r²SCAN run on rhombohedral GaLaO3 in R-3c, No. 167, absolute temperature 300 K finished: 50% thermal conductivity accumulation frequency = 110 cm^-1, 90% thermal conductivity accumulation frequency = 453 cm^-1